Relaxed structures from a DFT study of these cases:
- bis(ethylcyclopentadienyl)ruthenium adsorbed on a full inhibitor layer of butanoic acid (bound by nPrCOOH → C4H7O2* + ½ H2; 6.1 per nm²) on bare Cu(111)
- the reaction Ru(EtCp)2 → C14H17Ru* + H* (by C-H scission; Ru(EtCp)2 = bis(ethylcyclopentadienyl)ruthenium) at a full inhibitor layer of butanoic acid (bound by nPrCOOH → C4H7O2* + ½ H2; 6.1 per nm²) on bare Cu(111)
- the reaction Ru(EtCp)2 → Ru(EtCp)* + EtCp* (Ru(EtCp)2 = bis(ethylcyclopentadienyl)ruthenium) at a full inhibitor layer of butanoic acid (bound by nPrCOOH → C4H7O2* + ½ H2; 6.1 per nm²) on bare Cu(111)
- the reaction [C4H7O2]* + Ru(EtCp)2 → EtCp* + [C4H7O2]Ru(EtCp)* (Ru(EtCp)2 = bis(ethylcyclopentadienyl)ruthenium) at a full inhibitor layer of butanoic acid (bound by nPrCOOH → C4H7O2* + ½ H2; 6.1 per nm²) on bare Cu(111)
- bis(ethylcyclopentadienyl)ruthenium adsorbed on a full inhibitor layer of butanoic acid (bound by nPrCOOH → C4H7O2* + ½ H2; 6.1 per nm²), less one molecule per cell, on bare Cu(111)
- the reaction Ru(EtCp)2 → C14H17Ru* + H* (by C-H scission; Ru(EtCp)2 = bis(ethylcyclopentadienyl)ruthenium) at a full inhibitor layer of butanoic acid (bound by nPrCOOH → C4H7O2* + ½ H2; 6.1 per nm²), less one molecule per cell, on bare Cu(111)
- the reaction Ru(EtCp)2 → Ru(EtCp)* + EtCp* (Ru(EtCp)2 = bis(ethylcyclopentadienyl)ruthenium) at a full inhibitor layer of butanoic acid (bound by nPrCOOH → C4H7O2* + ½ H2; 6.1 per nm²), less one molecule per cell, on bare Cu(111)
- the reaction [C4H7O2]* + Ru(EtCp)2 → EtCp* + [C4H7O2]Ru(EtCp)* (Ru(EtCp)2 = bis(ethylcyclopentadienyl)ruthenium) at a full inhibitor layer of butanoic acid (bound by nPrCOOH → C4H7O2* + ½ H2; 6.1 per nm²), less one molecule per cell, on bare Cu(111)

They can include metastable forms and reference structures, such as a clean host or a free molecule. Learned potentials proposed many of the starting structures, and made any amorphous part.

A slab (C46Cu108H74O16Ru), relaxed in r2SCAN+rVV10 with the first 54 atoms held:
245
Lattice="13.0813 0 0 -6.5407 11.3288 0 0 0 32.5" pbc="T T F"
Cu 2.907 0 6
Cu 7.267 0 6
Cu 11.628 0 6
Cu 0.727 1.259 6
Cu 5.087 1.259 6
Cu 9.448 1.259 6
Cu -1.454 2.518 6
Cu 2.907 2.518 6
Cu 7.267 2.518 6
Cu 0.727 3.776 6
Cu 5.087 3.776 6
Cu 9.448 3.776 6
Cu -1.454 5.035 6
Cu 2.907 5.035 6
Cu 7.267 5.035 6
Cu -3.634 6.294 6
Cu 0.727 6.294 6
Cu 5.087 6.294 6
Cu -1.454 7.553 6
Cu 2.907 7.553 6
Cu 7.267 7.553 6
Cu -3.634 8.811 6
Cu 0.727 8.811 6
Cu 5.087 8.811 6
Cu -5.814 10.07 6
Cu -1.453 10.07 6
Cu 2.907 10.07 6
Cu 1.454 0 8.056
Cu 5.814 0 8.056
Cu 10.174 0 8.056
Cu -0.727 1.259 8.056
Cu 3.634 1.259 8.056
Cu 7.994 1.259 8.056
Cu 1.454 2.518 8.056
Cu 5.814 2.518 8.056
Cu 10.174 2.518 8.056
Cu -0.727 3.776 8.056
Cu 3.634 3.776 8.056
Cu 7.994 3.776 8.056
Cu -2.907 5.035 8.056
Cu 1.454 5.035 8.056
Cu 5.814 5.035 8.056
Cu -0.727 6.294 8.056
Cu 3.634 6.294 8.056
Cu 7.994 6.294 8.056
Cu -2.907 7.553 8.056
Cu 1.454 7.553 8.056
Cu 5.814 7.553 8.056
Cu -5.087 8.811 8.056
Cu -0.727 8.811 8.056
Cu 3.634 8.811 8.056
Cu -2.907 10.07 8.056
Cu 1.454 10.07 8.056
Cu 5.814 10.07 8.056
Cu 10.897 3.757 10.048
Cu 0 0.01 10.099
Cu 2.183 1.223 10.094
Cu 6.549 1.232 10.088
Cu 10.877 1.216 10.12
Cu 0.018 2.518 10.098
Cu 4.348 2.508 10.104
Cu 8.724 2.506 10.075
Cu 2.174 3.779 10.105
Cu 6.53 3.75 10.109
Cu -0.031 5.027 10.08
Cu 4.351 5.006 10.139
Cu 8.701 5.035 10.108
Cu -2.2 6.296 10.137
Cu 2.171 6.276 10.114
Cu 6.522 6.281 10.066
Cu -0.013 7.541 10.14
Cu 4.353 7.528 10.148
Cu 8.726 7.531 10.114
Cu -2.2 8.78 10.099
Cu 2.182 8.804 10.11
Cu 6.517 8.819 10.087
Cu 0.016 10.047 10.125
Cu 4.348 10.044 10.145
Cu -4.369 10.052 10.143
Cu -2.205 11.296 10.081
Cu 2.161 11.303 10.145
Cu 5.078 1.2 12.05
Cu 9.451 3.762 12.05
Cu 7.251 7.568 12.034
Cu 0.753 1.298 12.132
Cu 2.904 2.514 12.084
Cu 7.294 2.501 12.089
Cu 11.637 2.471 12.052
Cu 0.683 3.8 12.111
Cu -1.512 5.011 12.08
Cu 7.245 5.03 12.099
Cu 0.675 6.25 12.106
Cu 5.096 6.254 12.144
Cu 2.888 7.521 12.134
Cu -1.455 10.028 12.056
Cu 7.25 10.094 12.111
Cu 11.648 0.015 12.17
Cu 9.459 1.26 12.155
Cu 5.095 3.645 12.189
Cu 2.95 5.015 12.192
Cu 9.374 6.281 12.223
Cu -1.476 7.549 12.203
Cu 5.077 8.747 12.178
Cu -3.678 8.789 12.171
Cu 0.739 8.778 12.17
Cu 2.919 10.11 12.187
Cu -3.595 11.288 12.193
Cu 0.654 11.284 12.21
O 1.716 2.042 13.849
O -2.351 4.154 13.774
O 0.584 5.049 13.83
O 8.4 2.005 13.859
O 6.17 5.671 13.855
O 1.796 8.123 13.922
O 6.297 10.73 13.901
O -3.624 8.722 14.126
O 3.011 0.25 14.208
O 6.991 0.303 14.226
O 5.381 3.609 14.21
O 2.786 5.077 14.23
O 9.328 5.828 14.239
O -1.562 7.822 14.168
O 5.387 8.705 14.172
O 2.867 10.065 14.216
C 2.454 1.297 14.594
C 7.695 1.253 14.63
C 5.832 4.705 14.623
C 10.081 4.895 14.594
C 1.6 5.098 14.617
C 5.922 9.743 14.626
C -2.581 8.333 14.718
C 2.388 8.996 14.653
H 10.283 2.485 15.715
H 3.484 2.567 15.862
C 2.693 1.813 15.986
H 7.362 6.577 16.011
H 0.363 0.536 16.131
C 7.798 1.57 16.096
H -1.233 3.148 16.065
C 10.256 4.599 16.061
C 6.019 4.911 16.104
C 1.257 5.206 16.079
H 5.681 7.019 16.053
H 3.495 8.041 16.116
C 2.568 8.63 16.104
C 6.196 9.844 16.102
H 8.034 2.632 16.19
H 0.634 6.105 16.163
C -2.549 8.511 16.217
H -0.595 9.384 16.154
H 7.197 9.414 16.248
H 1.799 2.358 16.305
H 0.58 4.376 16.313
H 11.733 0.394 16.39
H 8.692 1.043 16.45
C 10.796 3.203 16.36
H 6.778 4.193 16.437
H 1.763 7.951 16.389
H -2.153 5.37 16.461
C 6.408 6.329 16.488
H -3.169 9.378 16.452
H 5.737 1.781 16.614
H 5.091 4.601 16.594
H 9.291 4.769 16.553
H 5.5 9.192 16.635
C 6.153 11.265 16.646
H 4.039 0.313 16.704
H 3.139 6.011 16.721
H -3.052 7.639 16.657
H -0.608 7.724 16.687
H 3.425 10.495 16.72
H 6.344 0.146 16.754
C -1.144 8.673 16.781
C 6.599 1.191 16.942
C 3.101 0.775 17.015
H 2.958 4.301 17.016
C 2.425 5.252 17.048
H -4.182 11.301 17.032
C 2.675 9.787 17.081
H 1.721 10.323 17.099
C 10.618 2.841 17.827
H 10.914 1.81 18.027
C 6.492 6.508 17.995
H 9.573 2.95 18.133
C -1.157 9.135 18.23
C 6.367 11.289 18.152
H 6.809 7.52 18.26
H -1.638 10.114 18.322
C 3.226 1.397 18.398
C 6.874 1.418 18.423
H 3.975 2.195 18.405
H 7.211 5.811 18.437
H -5.794 10.765 18.429
H -0.101 0.979 18.537
H -1.878 3.495 18.476
C 1.96 5.529 18.469
H 5.524 6.327 18.474
H 1.436 6.488 18.532
H 3.971 8.768 18.497
C 3.022 9.314 18.486
H 7.067 2.475 18.632
H -0.145 9.229 18.634
H 7.757 0.857 18.744
H 2.276 1.837 18.715
H 5.542 10.795 18.673
H 1.268 4.756 18.809
H -3.545 6.598 18.782
H -1.706 8.44 18.87
H 2.257 8.64 18.877
H 6.034 1.103 19.043
H 3.514 0.661 19.152
H 2.797 5.562 19.17
H -0.891 6.237 19.185
H 3.11 10.153 19.18
C -3.093 5.989 19.552
H 0.166 3.06 19.736
C -1.69 5.801 19.768
H -3.939 9.56 20.046
H 6.69 9.337 20.331
C 9.289 5.228 20.54
H 7.45 7.769 20.649
H 8.217 5.164 20.654
C 0.105 3.013 20.825
C -1.514 4.927 20.892
C 7.36 8.798 21.001
H -0.674 2.289 21.074
H -1.393 9.359 21.05
C -4.351 9.462 21.056
H 1.058 2.635 21.201
H 0.584 5.092 21.183
C -0.22 4.388 21.414
C 10.26 4.575 21.361
H -4.458 10.485 21.44
Ru -2.562 6.731 21.522
C -1.934 8.793 21.794
C -3.362 8.726 21.907
H 6.892 8.776 21.987
H 10.05 3.933 22.205
H -0.27 4.315 22.504
C -1.354 7.987 22.824
H -0.299 7.833 22.992
C -3.654 7.869 23.02
H 8.442 7.598 23.367
C -2.421 7.414 23.582
H -2.316 6.75 24.426

A slab (C32Cu108H56O16), relaxed in r2SCAN+rVV10 with the first 54 atoms held:
212
Lattice="13.0813 0 0 -6.5407 11.3288 0 0 0 27.5" pbc="T T F"
Cu 2.907 0 6
Cu 7.267 0 6
Cu 11.628 0 6
Cu 0.727 1.259 6
Cu 5.087 1.259 6
Cu 9.448 1.259 6
Cu -1.454 2.518 6
Cu 2.907 2.518 6
Cu 7.267 2.518 6
Cu 0.727 3.776 6
Cu 5.087 3.776 6
Cu 9.448 3.776 6
Cu -1.454 5.035 6
Cu 2.907 5.035 6
Cu 7.267 5.035 6
Cu -3.634 6.294 6
Cu 0.727 6.294 6
Cu 5.087 6.294 6
Cu -1.454 7.553 6
Cu 2.907 7.553 6
Cu 7.267 7.553 6
Cu -3.634 8.811 6
Cu 0.727 8.811 6
Cu 5.087 8.811 6
Cu -5.814 10.07 6
Cu -1.453 10.07 6
Cu 2.907 10.07 6
Cu 1.454 0 8.055
Cu 5.814 0 8.055
Cu 10.174 0 8.055
Cu -0.727 1.259 8.055
Cu 3.634 1.259 8.055
Cu 7.994 1.259 8.055
Cu 1.454 2.518 8.055
Cu 5.814 2.518 8.055
Cu 10.174 2.518 8.055
Cu -0.727 3.776 8.055
Cu 3.634 3.776 8.055
Cu 7.994 3.776 8.055
Cu -2.907 5.035 8.055
Cu 1.454 5.035 8.055
Cu 5.814 5.035 8.055
Cu -0.727 6.294 8.055
Cu 3.634 6.294 8.055
Cu 7.994 6.294 8.055
Cu -2.907 7.553 8.055
Cu 1.454 7.553 8.055
Cu 5.814 7.553 8.055
Cu -5.087 8.811 8.055
Cu -0.727 8.811 8.055
Cu 3.634 8.811 8.055
Cu -2.907 10.07 8.055
Cu 1.454 10.07 8.055
Cu 5.814 10.07 8.055
Cu 10.897 3.758 10.049
Cu 0.001 0.01 10.101
Cu 2.182 1.224 10.094
Cu 6.549 1.234 10.087
Cu 10.876 1.218 10.116
Cu 0.019 2.518 10.098
Cu 4.347 2.509 10.103
Cu 8.723 2.506 10.078
Cu 6.53 3.75 10.111
Cu 2.175 3.78 10.106
Cu -0.031 5.028 10.081
Cu 4.351 5.007 10.141
Cu 8.7 5.034 10.106
Cu -2.201 6.295 10.135
Cu 2.17 6.276 10.113
Cu 6.522 6.282 10.067
Cu -0.013 7.54 10.139
Cu 4.356 7.528 10.149
Cu 8.725 7.533 10.112
Cu -2.201 8.78 10.098
Cu 2.183 8.806 10.107
Cu 6.517 8.821 10.089
Cu 0.016 10.047 10.12
Cu 4.348 10.044 10.146
Cu -4.371 10.052 10.145
Cu -2.205 11.297 10.078
Cu 2.162 11.304 10.146
Cu 5.078 1.202 12.047
Cu 7.249 7.57 12.034
Cu 0.752 1.299 12.137
Cu 2.902 2.516 12.086
Cu 7.296 2.501 12.096
Cu 11.638 2.47 12.051
Cu 0.682 3.799 12.111
Cu 9.453 3.762 12.053
Cu -1.512 5.01 12.083
Cu 7.244 5.03 12.1
Cu 0.677 6.248 12.108
Cu 5.097 6.254 12.15
Cu 2.891 7.521 12.125
Cu -1.455 10.026 12.052
Cu 7.247 10.096 12.119
Cu 11.646 0.018 12.162
Cu 9.459 1.262 12.16
Cu 5.094 3.646 12.188
Cu 2.951 5.018 12.195
Cu 9.371 6.283 12.211
Cu -1.477 7.547 12.199
Cu -3.677 8.79 12.173
Cu 0.738 8.781 12.161
Cu 5.077 8.751 12.185
Cu 2.921 10.112 12.192
Cu -3.593 11.289 12.185
Cu 0.655 11.286 12.2
O -2.375 4.161 13.787
O 0.592 5.049 13.83
O 1.73 2.033 13.86
O 8.388 2.002 13.882
O 6.148 5.674 13.868
O 1.745 8.131 13.89
O 6.382 10.69 13.921
O -3.618 8.725 14.129
O 3.038 0.245 14.191
O 6.983 0.289 14.208
O 5.374 3.603 14.204
O 2.792 5.086 14.24
O 9.295 5.838 14.218
O -1.568 7.801 14.164
O 5.382 8.706 14.179
O 2.85 10.046 14.23
C 7.692 1.226 14.634
C 2.47 1.279 14.595
C 5.825 4.696 14.625
C 10.055 4.917 14.591
C 1.604 5.081 14.623
C 2.359 8.973 14.641
C 5.945 9.727 14.64
C -2.583 8.312 14.719
H 10.237 2.537 15.815
H 3.505 2.511 15.893
C 2.703 1.766 15.997
H 7.297 6.608 16.019
H 3.475 7.953 16.047
C 7.805 1.484 16.112
H -1.266 3.202 16.094
C 10.237 4.665 16.064
C 6.036 4.878 16.107
C 1.248 5.121 16.086
H 5.6 6.968 16.13
C 2.55 8.546 16.072
C 6.17 9.834 16.125
H 0.313 0.534 16.158
H 0.593 5.994 16.204
C -2.558 8.457 16.222
H -0.583 9.276 16.239
H 1.814 2.316 16.319
H 8.04 2.541 16.252
H 0.595 4.26 16.27
H 1.745 7.857 16.332
H 7.171 9.414 16.303
H 11.68 0.374 16.401
H 8.698 0.937 16.438
C 10.772 3.281 16.41
H 6.835 4.187 16.401
H -2.164 5.445 16.43
C 6.373 6.301 16.52
H -3.134 9.351 16.469
H 5.743 1.666 16.634
H 5.136 4.516 16.613
H 9.275 4.857 16.553
H -3.115 7.608 16.64
H -0.643 7.581 16.631
H 5.464 9.178 16.638
H 6.358 0.031 16.72
H 4.016 0.225 16.695
C 6.103 11.256 16.667
H 3.069 5.978 16.839
C -1.154 8.531 16.804
H 3.414 10.38 16.771
C 6.607 1.071 16.944
C 3.089 0.705 17.011
H 2.979 4.243 16.994
H -4.213 11.25 17.018
C 2.391 5.157 17.084
C 2.67 9.652 17.105
H 1.717 10.184 17.167
C 10.625 2.99 17.896
C 6.499 6.441 18.029
H 10.941 1.975 18.141
H 9.584 3.095 18.212
C 6.304 11.283 18.176
H 6.737 7.468 18.317
C -1.157 8.871 18.287
C 6.877 1.25 18.432
C 3.229 1.307 18.402
H 3.997 2.086 18.417
H 7.29 5.797 18.425
H 4.003 8.58 18.445
H -1.862 3.682 18.499
C 1.874 5.298 18.509
H 5.568 6.161 18.533
C 3.04 9.1 18.475
H -1.656 9.827 18.468
H -5.857 10.766 18.461
H -0.171 0.975 18.557
H 1.272 6.204 18.622
H 7.77 0.695 18.735
H 2.291 1.766 18.724
H 7.047 2.302 18.678
H -0.142 8.948 18.686
H 5.478 10.787 18.691
H 1.241 4.449 18.783
H 2.295 8.381 18.824
H -1.686 8.109 18.866
H 6.044 0.896 19.039
H 3.502 0.555 19.146
H 2.692 5.348 19.231
H 3.111 9.894 19.223

A slab (C32Cu108H56O16), relaxed in r2SCAN+rVV10 with the first 54 atoms held:
212
Lattice="13.0813 0 0 -6.5407 11.3288 0 0 0 27.5" pbc="T T F"
Cu 2.907 0 6
Cu 7.267 0 6
Cu 11.628 0 6
Cu 0.727 1.259 6
Cu 5.087 1.259 6
Cu 9.448 1.259 6
Cu -1.454 2.518 6
Cu 2.907 2.518 6
Cu 7.267 2.518 6
Cu 0.727 3.776 6
Cu 5.087 3.776 6
Cu 9.448 3.776 6
Cu -1.454 5.035 6
Cu 2.907 5.035 6
Cu 7.267 5.035 6
Cu -3.634 6.294 6
Cu 0.727 6.294 6
Cu 5.087 6.294 6
Cu -1.454 7.553 6
Cu 2.907 7.553 6
Cu 7.267 7.553 6
Cu -3.634 8.811 6
Cu 0.727 8.811 6
Cu 5.087 8.811 6
Cu -5.814 10.07 6
Cu -1.453 10.07 6
Cu 2.907 10.07 6
Cu 1.454 0 8.055
Cu 5.814 0 8.055
Cu 10.174 0 8.055
Cu -0.727 1.259 8.055
Cu 3.634 1.259 8.055
Cu 7.994 1.259 8.055
Cu 1.454 2.518 8.055
Cu 5.814 2.518 8.055
Cu 10.174 2.518 8.055
Cu -0.727 3.776 8.055
Cu 3.634 3.776 8.055
Cu 7.994 3.776 8.055
Cu -2.907 5.035 8.055
Cu 1.454 5.035 8.055
Cu 5.814 5.035 8.055
Cu -0.727 6.294 8.055
Cu 3.634 6.294 8.055
Cu 7.994 6.294 8.055
Cu -2.907 7.553 8.055
Cu 1.454 7.553 8.055
Cu 5.814 7.553 8.055
Cu -5.087 8.811 8.055
Cu -0.727 8.811 8.055
Cu 3.634 8.811 8.055
Cu -2.907 10.07 8.055
Cu 1.454 10.07 8.055
Cu 5.814 10.07 8.055
Cu -0.002 2.495 10.048
Cu 2.178 1.241 10.088
Cu 6.522 1.247 10.127
Cu 10.862 1.239 10.086
Cu 4.341 2.501 10.125
Cu 8.715 2.522 10.092
Cu 2.2 3.77 10.121
Cu 6.525 3.777 10.145
Cu 10.897 3.768 10.065
Cu -0.002 5.03 10.063
Cu 8.683 5.019 10.088
Cu -2.188 6.285 10.084
Cu 2.185 6.281 10.148
Cu 0.005 7.543 10.078
Cu 4.354 7.497 10.144
Cu 8.679 7.552 10.142
Cu -2.218 8.792 10.068
Cu 2.201 8.797 10.112
Cu 6.539 8.786 10.111
Cu -4.372 10.046 10.14
Cu 4.339 10.048 10.091
Cu 0.012 10.067 10.084
Cu -2.181 11.303 10.074
Cu 6.538 11.291 10.081
Cu 4.336 5.021 10.178
Cu 6.526 6.279 10.215
Cu 2.163 11.307 10.15
Cu 0.658 3.729 12.031
Cu -1.439 10.015 12.028
Cu 11.613 0.014 12.08
Cu 5.058 1.198 12.137
Cu 0.68 1.252 12.072
Cu 9.481 1.278 12.142
Cu -1.434 2.484 12.067
Cu 7.277 2.496 12.112
Cu 5.061 3.694 12.143
Cu 9.52 3.796 12.081
Cu -1.443 5.022 12.093
Cu -3.633 6.303 12.061
Cu 0.68 6.289 12.096
Cu -1.481 7.519 12.072
Cu 0.771 8.8 12.068
Cu 5.081 8.802 12.06
Cu -3.634 11.283 12.09
Cu 2.806 2.494 12.169
Cu 7.32 5.015 12.238
Cu 2.893 7.556 12.19
Cu -3.646 8.776 12.218
Cu 2.938 10.095 12.209
Cu 7.225 10.107 12.159
Cu 0.687 11.277 12.197
Cu 2.818 5.004 12.269
Cu 5.051 6.24 12.276
Cu 7.232 7.569 12.285
O -1.03 8.728 13.711
O 3.958 0.435 13.842
O 8.41 1.922 13.792
O 9.962 4.44 13.94
O 0.254 5.923 13.975
O 2.473 2.079 14.139
O 5.126 3.594 14.075
O 2.717 7.826 14.123
O 7.205 10.172 14.117
O 2.225 4.876 14.206
O 7.782 4.889 14.202
O 5.048 5.836 14.217
O -3.194 8.856 14.23
O 3.24 10.008 14.197
O 7.115 0.16 14.252
O 7.139 7.93 14.25
C 7.813 1.128 14.613
C 3.229 1.192 14.584
C 1.099 5.234 14.632
C -1.989 8.892 14.554
C 5.158 4.69 14.717
C 8.939 4.697 14.652
C 3.099 8.869 14.725
C 7.207 9.081 14.759
H 8.93 6.973 15.942
H 0.517 8.828 15.906
H 0.716 3.701 16.027
C 0.661 4.794 16.008
H -2.481 6.444 15.997
C -1.594 9.175 15.974
H -1.412 10.254 16.004
C 3.336 0.946 16.063
C 8.061 1.452 16.058
H 8.168 2.534 16.133
C 9.166 4.851 16.134
H -0.386 5.078 16.138
H 4.567 8.496 16.141
C 5.345 4.541 16.207
H -0.417 7.385 16.19
C 3.485 8.682 16.17
H -3.598 11.268 16.244
H 4.405 0.876 16.27
H 9.053 1.041 16.28
H 6.118 3.779 16.349
C 7.353 9.183 16.261
H -5.871 11.318 16.287
C -3.468 6.282 16.441
H -4.649 9.098 16.438
H 2.774 2.957 16.471
H 9.927 4.138 16.462
H 6.595 6.236 16.51
H 3.033 7.752 16.517
C -0.348 8.443 16.455
H 4.423 4.099 16.599
H -2.452 8.974 16.619
H 8.232 4.65 16.663
H 6.899 8.306 16.728
H 4.898 6.546 16.761
H 5.751 10.517 16.788
H 3.689 10.726 16.779
H 6.089 1.46 16.854
C 5.685 5.816 16.948
C 6.84 10.477 16.875
H 0.311 11.213 16.868
C 7.034 0.945 17.047
H 1.614 1.791 17.045
C 2.686 1.987 16.96
H 2.541 5.03 17.034
H 1.541 6.463 17.028
C 1.509 5.376 17.135
C 3.19 9.82 17.129
H 2.118 10.034 17.127
C -3.443 6.537 17.941
C -0.163 8.602 17.96
H -3.177 7.57 18.174
C 3.326 2.026 18.342
H 4.381 2.308 18.275
H 0.77 8.15 18.303
H -0.146 9.655 18.253
C -5.821 10.605 18.332
C 5.839 5.588 18.444
H -2.723 5.885 18.443
H 8.655 6.346 18.379
H -4.731 10.627 18.42
C 7.46 1.19 18.487
C 0.944 5.014 18.5
H -0.98 8.126 18.507
H 4.716 9.231 18.548
C 3.649 9.465 18.537
H 0.84 3.931 18.607
H -0.048 5.453 18.635
H 8.388 0.661 18.715
H 7.634 2.254 18.667
H 6.627 4.86 18.66
H 0.331 0.189 18.789
H 3.279 1.052 18.835
H 4.912 5.2 18.878
H 3.121 8.584 18.911
H 6.907 9.757 18.925
H 2.833 2.751 18.993
H 6.09 6.513 18.97
H 6.7 0.853 19.194
H 3.48 10.28 19.243
H 1.581 5.374 19.311

A slab (C46Cu108H74O16Ru), relaxed in r2SCAN+rVV10 with the first 54 atoms held:
245
Lattice="13.0813 0 0 -6.5407 11.3288 0 0 0 32.5" pbc="T T F"
Cu 2.907 0 6
Cu 7.267 0 6
Cu 11.628 0 6
Cu 0.727 1.259 6
Cu 5.087 1.259 6
Cu 9.448 1.259 6
Cu -1.454 2.518 6
Cu 2.907 2.518 6
Cu 7.267 2.518 6
Cu 0.727 3.776 6
Cu 5.087 3.776 6
Cu 9.448 3.776 6
Cu -1.454 5.035 6
Cu 2.907 5.035 6
Cu 7.267 5.035 6
Cu -3.634 6.294 6
Cu 0.727 6.294 6
Cu 5.087 6.294 6
Cu -1.454 7.553 6
Cu 2.907 7.553 6
Cu 7.267 7.553 6
Cu -3.634 8.811 6
Cu 0.727 8.811 6
Cu 5.087 8.811 6
Cu -5.814 10.07 6
Cu -1.453 10.07 6
Cu 2.907 10.07 6
Cu 1.454 0 8.056
Cu 5.814 0 8.056
Cu 10.174 0 8.056
Cu -0.727 1.259 8.056
Cu 3.634 1.259 8.056
Cu 7.994 1.259 8.056
Cu 1.454 2.518 8.056
Cu 5.814 2.518 8.056
Cu 10.174 2.518 8.056
Cu -0.727 3.776 8.056
Cu 3.634 3.776 8.056
Cu 7.994 3.776 8.056
Cu -2.907 5.035 8.056
Cu 1.454 5.035 8.056
Cu 5.814 5.035 8.056
Cu -0.727 6.294 8.056
Cu 3.634 6.294 8.056
Cu 7.994 6.294 8.056
Cu -2.907 7.553 8.056
Cu 1.454 7.553 8.056
Cu 5.814 7.553 8.056
Cu -5.087 8.811 8.056
Cu -0.727 8.811 8.056
Cu 3.634 8.811 8.056
Cu -2.907 10.07 8.056
Cu 1.454 10.07 8.056
Cu 5.814 10.07 8.056
Cu 2.163 1.248 10.106
Cu 6.524 1.243 10.116
Cu 10.904 1.264 10.069
Cu -0.037 2.497 10.096
Cu 4.337 2.509 10.132
Cu 8.702 2.516 10.106
Cu 10.888 3.721 10.115
Cu 2.168 3.767 10.133
Cu 6.526 3.761 10.13
Cu -0.004 5.025 10.078
Cu 4.336 5.007 10.113
Cu 8.705 5.011 10.148
Cu -2.203 6.262 10.089
Cu 6.555 6.285 10.118
Cu 0.012 7.525 10.08
Cu 4.349 7.534 10.081
Cu -2.211 8.782 10.058
Cu 2.198 8.801 10.134
Cu 6.558 8.792 10.097
Cu -4.366 10.049 10.148
Cu 0.014 10.057 10.071
Cu 4.345 10.076 10.092
Cu -2.189 11.306 10.074
Cu 2.165 11.311 10.12
Cu 6.533 11.302 10.11
Cu 2.186 6.298 10.152
Cu 8.714 7.523 10.186
Cu -1.465 7.477 12.028
Cu 5.094 8.822 12.032
Cu -1.435 10.031 11.999
Cu 11.598 0.031 12.119
Cu 5.069 1.218 12.108
Cu 0.682 1.27 12.107
Cu 9.498 1.263 12.068
Cu 7.272 2.461 12.132
Cu 0.618 3.722 12.093
Cu -1.456 4.959 12.065
Cu 0.694 6.248 12.141
Cu 5.068 6.293 12.057
Cu 0.778 8.765 12.088
Cu -3.642 11.323 12.13
Cu 2.793 2.525 12.179
Cu 5.051 3.748 12.151
Cu 9.48 3.735 12.152
Cu 2.876 5.028 12.186
Cu 7.241 5.037 12.163
Cu -3.608 6.261 12.206
Cu 2.94 7.564 12.233
Cu 7.229 7.576 12.221
Cu -3.628 8.808 12.187
Cu 2.904 10.079 12.199
Cu 7.224 10.126 12.179
Cu 0.712 11.274 12.158
Cu -1.357 2.453 12.867
H 10.739 1.087 13.165
O -0.966 8.684 13.595
O 4.055 0.517 13.811
O 7.466 2.21 14.048
O 5.149 3.82 14.093
O 9.732 3.809 14.088
O 2.648 5.114 14.125
O 7.01 5.072 14.098
O -3.211 6.045 14.137
O 0.58 5.983 14.084
O 3.505 7.863 14.138
O 0.613 11.323 14.147
O 2.707 2.257 14.192
O 7.166 7.883 14.163
O -3.109 8.914 14.153
O -5.8 10.124 14.153
O 3.208 10.086 14.172
C -1.906 8.861 14.467
C 3.552 1.429 14.578
C 7.453 1.106 14.661
C -0.57 2.544 14.74
C 6.068 4.462 14.67
C 9.8 4.915 14.695
C 1.589 5.495 14.682
C 3.602 9.005 14.685
C 7.369 8.996 14.721
H 0.443 2.142 14.798
H -0.513 3.621 14.932
H 11.513 0.789 15.561
H 10.586 2.269 15.69
H 0.668 8.845 15.743
H 5.126 1.871 15.833
C 11.591 1.859 15.776
H -0.184 7.341 15.798
H 5.206 9.689 15.823
C -1.46 9.055 15.876
C 4.114 1.469 15.966
C 4.316 9.082 16.011
H -1.314 10.134 15.979
H -3.722 10.332 16.031
H 8.973 0.926 16.057
C 7.903 1.16 16.096
C 6.028 4.515 16.176
C 9.761 4.861 16.202
C 1.504 5.327 16.174
C -0.168 8.338 16.234
C 7.749 8.968 16.182
H 4.236 0.44 16.305
H 5.672 6.61 16.29
H 4.639 8.079 16.275
H 8.366 8.079 16.322
H 7.837 2.191 16.448
H 1.564 4.254 16.373
H 7.344 6.195 16.377
H -3.182 6.967 16.399
H 10.246 3.948 16.548
H 5.04 4.193 16.502
H 8.703 4.744 16.459
H 0.527 5.662 16.52
H 3.573 5.779 16.51
H -2.271 8.778 16.547
H -5.212 11.092 16.495
H 3.255 3.3 16.639
H 6.744 3.775 16.551
C 6.36 5.888 16.732
H -1.676 6.142 16.661
H 2.502 7.138 16.729
C -4.601 10.204 16.66
H 0.89 10.513 16.683
H 6.846 8.793 16.777
C -2.747 6.09 16.876
C 2.605 6.068 16.924
C 7.219 0.188 17.034
H 6.139 0.319 16.99
C 3.358 2.274 16.998
H 3.507 10.786 17.049
H 2.343 1.882 17.098
H 2.504 9.354 17.148
C -0.891 2.035 17.159
C 3.538 9.702 17.168
H -0.801 4.247 17.455
C 0.003 8.282 17.748
H 6.16 11.274 17.708
C -0.502 3.264 17.779
C -0.269 0.997 17.917
H 1.03 8.069 18.047
C -4.212 10.072 18.124
C 6.279 5.918 18.249
H -0.629 7.505 18.182
H -0.285 9.227 18.213
C 4.075 2.244 18.343
H 5.039 2.759 18.292
H -3.602 9.179 18.292
C 2.541 5.787 18.418
C -2.995 6.108 18.374
C 7.688 0.379 18.46
H 8.77 0.511 18.484
C 4.158 9.339 18.512
H -3.643 10.935 18.474
H 2.812 4.751 18.627
H 5.279 5.65 18.596
H 9.015 6.116 18.583
H 6.521 6.906 18.649
H 4.177 8.256 18.645
H 5.186 9.697 18.596
H 4.279 1.218 18.662
H 6.975 5.199 18.689
C 0.448 2.992 18.812
H 1.531 5.949 18.804
H -2.564 6.991 18.849
H -5.096 9.978 18.762
H 7.239 1.271 18.898
C 0.592 1.572 18.903
H -2.565 5.222 18.851
H 8.3 3.084 19.034
H 3.215 6.429 18.986
H 3.483 2.718 19.129
H 0.889 10.861 19.101
H 3.595 9.775 19.339
H 0.955 3.723 19.421
Ru 11.703 2.129 19.473
H 1.237 1.039 19.586
H 8.732 4.441 20.047
C 8.542 3.368 20.062
H 9.326 0.492 20.351
C 9.787 2.677 20.521
C 10.009 1.269 20.646
H 6.457 3.602 20.638
H 7.131 2.013 21.022
C 7.354 3.081 20.983
C 10.914 3.33 21.11
H -2.04 4.4 21.192
C 11.251 1.054 21.306
H 11.682 0.095 21.55
C -1.263 2.334 21.594
H 7.569 3.41 22.001
H -0.322 2.516 22.092
